DFT results

formula & space group & case & method & remark & result \\
\hline
silicon & - & (Au_Si + Mn_i) complex, charge -1, spin 5/2, about C3v symmetry, nucleus: Si with 3 Si at 2.32 Å and 1 Au at 2.33 Å, 4.84 Å from the atom with the most spin & HSE06 hybrid DFT & sensitive to the k-mesh & net spin on the atom (in its Voronoi cell) -0.012 electrons; net s spin on the atom (in its PAW sphere) -0.002 electrons; net p spin on the atom (in its PAW sphere) -0.005 electrons; net d spin on the atom (in its PAW sphere) 0.001 electrons \\
HfSiO4 & I41/amd & F on O's site next to a vacancy of Hf, charge 0, spin 1/2, about C1 symmetry, nucleus: F with 1 Si at 1.62 Å and 1 Hf at 2.46 Å, part of the defect, 3.14 Å from the atom with the most spin & PBEsol on HSE06 geometries & this charge is never the stable one & net spin on the atom (in its Voronoi cell) 0.000 electrons \\
hafnium oxide & Pca21, no. 29 & (Zr_Hf + Zr_Hf) complex, charge -1, spin 1/2, about C1 symmetry, nucleus: Hf with 7 O at 2.06 to 2.23 Å, 3.51 Å from the atom with the most spin & DD-PBE0 on HSE06 geometries & the electron may be partly the host's own & net spin on the atom (in its Voronoi cell) 0.014 electrons \\
beta-Si3N4 & P63/m & Rh on Si's site, charge -1, spin 1, about C1 symmetry, nucleus: Si with 4 N at 1.66 to 1.76 Å, 2.91 Å from the atom with the most spin & HSE06 hybrid DFT & - & net spin on the atom (in its Voronoi cell) 0.017 electrons; net s spin on the atom (in its PAW sphere) 0.001 electrons; net p spin on the atom (in its PAW sphere) 0.002 electrons; net d spin on the atom (in its PAW sphere) 0.006 electrons \\
HfZrO4 & Pc & Ga on Hf's site next to interstitial H, polar orthorhombic phase, Hf and Zr in alternate (001) planes, charge +1, spin 1/2, about C1 symmetry, nucleus: Zr with 7 O at 2.04 to 2.28 Å, 2.14 Å from the atom with the most spin & HSE06 hybrid DFT & a lower, rearranged state exists & net spin on the atom (in its Voronoi cell) -0.008 electrons; net s spin on the atom (in its PAW sphere) -0.002 electrons; net d spin on the atom (in its PAW sphere) -0.006 electrons \\
hexagonal lanthanum oxide & - & Co_La center, charge -1, spin 3/2, about C3v symmetry, nucleus: La with 7 O at 2.37 to 2.84 Å, 3.92 Å from the atom with the most spin, mean of 6 alike & r2SCAN on HSE06 geometries & - & net spin on the atom (in its Voronoi cell) 0.004 electrons \\
germanium & - & Cd_Ge center, at the measured lattice, charge 0, spin 1, about C3v symmetry, nucleus: Ge with 3 Ge at 2.43 Å and 1 Cd at 2.51 Å, 4.17 Å from the atom with the most spin & PBEsol on HSE06 geometries & probably depends on the cell's size; sensitive to the k-mesh & net spin on the atom (in its Voronoi cell) 0.012 electrons \\
4H-silicon carbide & - & Ag_Si center, 4H polytype, charge 0, spin 3/2, on the hexagonal site of Si, about C3v symmetry, nucleus: Si with 4 C at 1.84 to 1.89 Å, 3.11 Å from the atom with the most spin, mean of 6 alike & r2SCAN on HSE06 geometries & - & net spin on the atom (in its Voronoi cell) 0.011 electrons \\
zinc blende SiGe & - & substitutional vanadium on the silicon site, an ordered alloy, charge -1, spin 1, about Td symmetry, nucleus: Ge with 4 Si at 2.39 to 2.40 Å, 6.06 Å from the atom with the most spin, mean of 12 alike & PBEsol on HSE06 geometries & - & net spin on the atom (in its Voronoi cell) -0.002 electrons \\
monoclinic zirconia & - & (N_O + Sc_Zr) complex, charge +1, spin 1/2, on the O site with 3 Zr at a mean 2.09 Å, about C1 symmetry, nucleus: Sc with 6 O at 2.06 to 2.27 Å and 1 N at 2.13 Å, part of the defect, 2.13 Å from the atom with the most spin & r2SCAN on HSE06 geometries & - & net spin on the atom (in its Voronoi cell) -0.006 electrons \\
gallium nitride & - & (Ca_Ga + Cd_Ga) complex, charge +1, spin 3/2, about C1 symmetry, nucleus: Cd with 4 N at 2.12 to 2.17 Å, part of the defect, 4.01 Å from the atom with the most spin & DD-PBE0 on HSE06 geometries & a state with opposed spins is lower; the ground state is unsure & net spin on the atom (in its Voronoi cell) 0.063 electrons \\
tetragonal SrTiO3 & I4/mcm & Pt on Ti's site, charge +1, spin 1/2, about C1 symmetry, nucleus: Ti with 6 O at 1.84 to 2.07 Å, 3.98 Å from the atom with the most spin & PBEsol on HSE06 geometries & some of the distortion may be the host's own & net spin on the atom (in its Voronoi cell) -0.003 electrons \\